compound	symmetry	method	result
PF5	P63/mmc	r2SCAN+rVV10 shifted to the HSE06 gap	threshold energy for direct absorption of 1 per micrometer 10.94 eV; calculated absorption edge offset above E_g 0.83 eV; threshold energy for direct absorption of 10 per micrometer 11.34 eV; direct contribution to the absorption coefficient at 589 nm 0.00 per μm; limiting efficiency of a 0.5-micrometre-thick solar cell based on the direct absorption spectrum 0.0 %
orthorhombic Y₂CoRhGa	Imm2, No. 44	r2SCAN	elastic constant C44 21.9 GPa; elastic constant C55 46.5 GPa; elastic constant C66 42.0 GPa